DFT results

Formula	System	Method	Remark	Result
theta-aluminum(III) oxide	point defect Vac_{O}, in its lowest form at each charge	DFT-r2SCAN	not checked against measurements	relaxation volume of the defect with charge -1, electron chemical potential at the VBM 1.2 Å³; relaxation volume for q = -1, EF at the CBM -6.0 Å³
aqueous conversion of [CrF(H2O)5]⁺ (octahedral, quintet) to [CrF(H2O)4]⁺ (square pyramidal, quintet)	balanced by liquid water	PBE0-D3(BJ)/SMD//B3LYP-D4 with no outer waters	not checked against measurements	standard Gibbs energy change at 25 °C -7.3 kJ mol⁻¹
gas-phase reaction YCp2(NHMe) → YCp2 + NHMe	-	ωB97M(2)//PBE0-D3(BJ)	not checked against measurements	BDE at 298 K 385.0 kJ mol⁻¹
the aqueous cleavage of the Sn-O bond of Sn(CH3)(OH)2-OSn(OH)2CH3 (a cluster model of a tin-oxo resist) by H3PO4	3 further explicit waters, etchant at 1 mol/L, a path on which the metal first binds the new group	r²SCAN-D4/SMD//B3LYP-D4	this method missed its lab check; includes the metal's uptake of water; the metal may hold too few waters; forms with a further bridge, which can be much lower, were left out	ΔG(separated reactants → reactant complex) at 25 °C -30.8 kJ mol⁻¹; free-energy difference at 25 °C (first intermediate, with the bond intact and a non-water entering group attached to the metal, minus separated reactants) -32.2 kJ mol⁻¹; relative Gibbs energy of TS2 (3 H transfers, 25 °C, separated reactants = 0) -31.4 kJ mol⁻¹; Gibbs free energy of the second intermediate (bond intact, new non-water ligand on the metal) relative to the separated reactants at 25 °C -47.9 kJ mol⁻¹; free energy of the product complex with respect to the isolated reactants at 25 °C -40.4 kJ mol⁻¹